DFT results

crystal; system; theory; max. Al-H bond length (adsorbate) [Å]
surface species AlH2(pentane-2,4-dionato) on aluminum/ruthenium-terminated RuAl(110); acac: acetylacetonate; rev-vdW-DF2; 1.99